Simulation summary

Task: estimate the r2SCAN+D3(BJ) result for Ti3PtSe8 (space group P-3m1).
Answer: minimum optical phonon frequency ω$_{min}$ at the Γ point (imaginary modes negative) 18.99 cm-1